Computed values

With DFT (r2SCAN), we obtain for double perovskite La2MgPtO6 a bulk over shear modulus of 2.22, a longitudinal sound speed of 5.66 km/s, a transverse sound speed of 3.01 km/s, a mean sound speed of 3.36 km/s, a Debye temperature of 431 K and a minimum lattice thermal conductivity of 1.2 W/(m K).
With DFT (r2SCAN), we obtain for TaNbNi2B2 [Amm2] a mean Bader basin volume (Ta) of 12.0 Å³, a mean Bader basin volume (Nb) of 11.9 Å³, a mean Bader basin volume (Ni) of 12.4 Å³ and a mean Bader basin volume (B) of 8.7 Å³.
With DFT (r2SCAN), we obtain for TaWB2 [Pmc21] a reflectance (450 nm) of 48 %, a reflectance (550 nm) of 50 %, a reflectance (633 nm) of 55 % and a reflectance (650 nm) of 58 %.
With DFT (r2SCAN), we obtain for RbC2N7O6 [P-1] an energy above hull of 732 meV/atom, a cohesive energy of 4.24 eV/atom and a density of 2.31 g/cm³.
With DFT (r2SCAN), we obtain for MgGaAl4 [Cmmm] a wavelength (dip in reflectance) of 700 nm and a reflectance (dip in reflectance) of 81 %.
With DFT (r2SCAN), we obtain for W3Al2Si4 [C2] a volume of 13.9 Å³ per atom.
With DFT (r2SCAN), we obtain for AgIn [P21/m] an electrons per atom (filled shells, Ag 4d) of 9.8, a band centre from the Fermi level (filled shells, Ag 4d) of -5.27 eV, an electrons per atom (filled shells, In 5s) of 1.4, a band centre from the Fermi level (filled shells, In 5s) of -5.23 eV, an electrons per atom (filled shells, In 5p) of 2.1 and a band centre from the Fermi level (filled shells, In 5p) of -3.41 eV.
With DFT (r2SCAN), we obtain for BaRh3Ge2 [P6/mmm] a shear modulus of 71.1 GPa, a Young's modulus of 182 GPa, a Poisson ratio of 0.28, a density of 8.94 g/cm³, a hydrostatic bulk modulus of 133 GPa and a universal anisotropy index of 0.12.